rVV10 gives a nanosheet of digallium trisulfide (Ga$_2$S$_3$) [Cmc2$_1$, #36] (1 layer thick) a directionally averaged hole effective mass (harmonic mean) of 0.777 m_0.

HISS+SOC gives Ti$_3$FeRu$_5$Si$_3$ [Imm2, #44] a directionally averaged hole effective mass (harmonic mean) of 0.284 m_0 and a mixing enthalpy with respect to Fm-3m TiFe$_2$Si and Fm-3m TiRu$_2$Si of 15.54 meV atom⁻¹.

r²SCAN+D3(BJ) gives a nanosheet of diarsenic trioxide (As$_2$O$_3$) [C2, #5] (1 layer thick) a directionally averaged hole effective mass (harmonic mean) of 1.254 m_0.

rVV10 gives Hf$_4$ZrSe$_{10}$ [C2/m, #12] a directionally averaged hole effective mass (harmonic mean) of 0.425 m_0.

rSCAN gives Cd$_2$Ge$_2$PAs$_3$ [C2, #5] a directionally averaged hole effective mass (harmonic mean) of 0.066 m_0.

r²SCAN+SOC gives Hf$_3$TiS$_8$ [R-3m, #166] a directionally averaged hole effective mass (harmonic mean) of 0.336 m_0.

DFT (PBEsol) gives Na2LaSbTe3S [Pm] a directionally averaged hole effective mass (harmonic mean) of 0.461 m_0, a Hill-averaged shear modulus G$_H$ of 15.03 GPa, an isotropic Young's modulus in the Voigt–Reuss–Hill (VRH) scheme of 38.43 GPa, a highest zone-center phonon frequency of the computed cell of 219.2 cm^-1, a Voigt-Reuss-Hill Poisson ratio ν$_{VRH}$ of 0.279 and a polycrystalline longitudinal sound velocity of 3.146 km s⁻¹.

WC predicts that double perovskite La$_2$NiTiO$_6$ (remark: doubtful) has a directionally averaged hole effective mass (harmonic mean) of 0.961 m_0.

DFT (r2SCAN) gives BaMgBiH [P4/nmm, #129] a directionally averaged hole effective mass (harmonic mean) of 0.300 m_0.

r²SCAN+D4 gives AgIBr$_2$ [C2/m, #12] (remark: doubtful) a directionally averaged hole effective mass (harmonic mean) of 0.831 m_0.

v2-sregTM predicts that In$_3$Ga$_2$P$_5$ [I-4m2, #119] has a directionally averaged hole effective mass (harmonic mean) of 0.199 m_0.

DFT (PBEsol) predicts that CsLiCdTe2 [I-4m2] has a directionally averaged hole effective mass (harmonic mean) of 0.421 m_0, a Hill-averaged shear modulus G$_H$ of 12.44 GPa, an isotropic Young's modulus in the Voigt–Reuss–Hill (VRH) scheme of 31.00 GPa, an elastic stiffness c11 of 45.21 GPa, an elastic stiffness c12 of 8.12 GPa and an elastic stiffness c13 of 12.31 GPa.